Simulation summary

Within r2SCAN+U, Mg3Ni3MnO8 (R-3m, rhombohedral) is found to have an elastic shear modulus of 104 GPa, a modulus of elasticity of 259 GPa, a ν of 0.24, a mass density of 4.92 g/cc, a bulk modulus of 168 GPa and a universal elastic anisotropy index of 0.01.